{"formula": "PdIn", "sg": "C2/m, monoclinic", "case": "Hg substituting for In (next to 5 In and 6 Pd), 1 out of 15", "xc": "DFT-LDA", "density of states within about 0.4 eV of the Fermi level [states/eV per atom]": 0.377}
{"formula": "uranium dodecaboride(001)", "sg": "Fm3̄m, cubic", "case": "d_slab = 11.1 Å", "xc": "HISS", "remark": "doubtful: it includes the strain energy of another functional's geometry", "surface energy [J/m²]": 4.35}
{"formula": "Li₈Te₃SeO₁₆", "sg": "P2, monoclinic", "xc": "SOGGA", "electron effective mass [electron masses]": 0.73}
{"formula": "Al8C2S7O", "sg": "Cm", "xc": "AM05", "remark": "doubtful: it includes the strain energy of another functional's geometry", "formation energy [eV per atom]": -0.85}
{"formula": "Hg2Zn5Se2Te5", "sg": "P1", "case": "neutral Se vacancy (next to 1 Hg and 3 Zn), 28-atom cell", "xc": "r²SCAN", "remark": "doubtful: a label or description may not fit the structure that was computed", "mean outward shift of the defect site's first shell of neighbours [Å]": -0.227}
{"formula": "IrPt₄Ni₅", "sg": "P4/mmm, tetragonal", "xc": "GGA-PBEsol", "bulk modulus [GPa]": 263}
{"formula": "Ba₃RuN₃(0001)", "sg": "P6₃/m, hexagonal", "case": "d_slab = 8.2 Å", "xc": "HSE", "density of states within about 0.2 eV of the Fermi level [states/eV per atom]": 1.012}
{"formula": "SrWO4", "sg": "C2/c", "case": "Au substituting for W, 1 in 4", "xc": "DFT-LDA", "net spin moment of the cell [μB]": 3, "largest spin moment on one atom [μB]": 0.637}
{"formula": "La₂Pt₅Zn₅", "sg": "Pmmm, orthorhombic", "case": "neutral La vacancy (next to 10 Pt and 8 Zn), vs. pure elements, 24 atoms/cell", "xc": "BEEF-vdW", "remark": "doubtful: it includes the strain energy of another functional's geometry", "formation energy [eV]": 4.20}
{"formula": "Mg₃CdZn₄O₈", "sg": "C2, monoclinic", "case": "Ni substituting for Zn (site 1 of 3), 1 out of 8", "xc": "HLE17", "net spin moment of the cell [μB]": 2, "largest spin moment on one atom [μB]": 1.601}
{"formula": "BaCaMgAu₂", "sg": "I4̄m2, tetragonal", "case": "neutral Ba vacancy, vs. pure elements, 25 atoms/cell", "xc": "SevenNet-0 (machine-learned potential)", "formation energy [eV]": 1.80}
{"formula": "AgNi₂IO₆", "sg": "R3, rhombohedral", "xc": "GGA-PBEsol", "remark": "doubtful: the moment doesn't fit the electron count, so bands are partly filled on this k-mesh", "largest spin moment on one atom [μB]": 1.230}
{"formula": "LaRuNAs", "sg": "P4/nmm, tetragonal", "case": "neutral La vacancy, 32 atoms/cell", "xc": "GGA-PBEsol", "density of states within about 0.4 eV of the Fermi level [states/eV per atom]": 0.422}
{"formula": "Cr3Si", "sg": "Pm-3n", "case": "Ag substituting for Si, 1 in 8", "xc": "r2SCAN+rVV10", "substitution energy [eV]": 4.08}
{"formula": "La₂Co₄Ge₃As", "sg": "P4mm, tetragonal", "case": "neutral antisite Ge on the Co sublattice (next to 2 As and 2 Ge), 30 atoms/cell", "xc": "r²SCAN", "density of states within about 0.4 eV of the Fermi level [states/eV per atom]": 0.575, "spin polarisation near the Fermi level [%]": -8.47, "net spin moment of the cell [μB]": 9.932, "largest spin moment on one atom [μB]": 1.303}
{"formula": "TaSn₂SSe₅", "sg": "Cm, monoclinic", "case": "neutral F interstitial defect, vs. pure elements, 27 atoms/cell", "xc": "HSE06+D3(BJ)", "remark": "doubtful: it includes the strain energy of another functional's geometry", "formation energy [eV]": -1.74}
{"formula": "Sn₂AsTe(112̄0)", "sg": "R3m, rhombohedral", "case": "d_slab = 4.1 Å", "xc": "PET-MAD-S 1.6 (machine-learned potential)", "surface energy [J/m²]": 0.27}
{"formula": "Hf5TiC2N4", "sg": "P-3m1", "xc": "HSE", "density of states within about 0.4 eV of the Fermi level [states/eV per atom]": 0.211}
{"formula": "Co₆SiGe₂", "sg": "P6̄2m, hexagonal", "case": "As substituting for Ge, 1 out of 6", "xc": "PBEsol+DMFT", "largest lasting moment of a d shell in the paramagnet [μB]": 0.517, "largest instantaneous moment of a d shell [μB]": 1.474}
{"formula": "wolframite-type nickel(II) molybdate(001)", "case": "d_slab = 9.7 Å", "xc": "HSE", "remark": "not the ground state", "ionization energy [eV]": 7.76}
{"formula": "Au₃Sb₂(010)", "sg": "Ibam, orthorhombic", "case": "d_slab = 17.0 Å", "xc": "GGA-PBEsol", "calculated band gap [eV]": 0.00}
{"formula": "La₅Pd₂Ga", "sg": "Fmmm, orthorhombic", "case": "neutral Ga vacancy, 32 atoms/cell", "xc": "GGA-PBEsol", "remark": "doubtful: the average over energy may be far from the value at the Fermi level itself, and can even change the other way", "density of states within about 0.4 eV of the Fermi level [states/eV per atom]": 1.195}
{"formula": "Ta₂W₃Mo₄", "sg": "P3̄m1, trigonal", "xc": "EAM (force field)", "volume [Å³ per atom]": 16.2}
{"formula": "Mg₃RhAl₃Si₂(101̄0)", "sg": "P6̄2m, hexagonal", "case": "d_slab = 5.8 Å", "xc": "r2SCAN+SOC", "work function [eV]": 4.28}